DFT results

single Pd adatom at a densely packed step edge of Cu(100) by r²SCAN+rVV10 → first-neighbour Cu distance at the step foot 2.49 Å, adatom Bader charge at the step's foot -0.29 e, absolute Hirshfeld spin moment at the foot of the step 0.00 Bohr magnetons